Calculated properties

At the PBEsol level, AuLaS2 in Pnnm, orthorhombic (remark: doubtful) shows a reciprocal of the direction-averaged inverse hole effective mass of 0.715 m_0.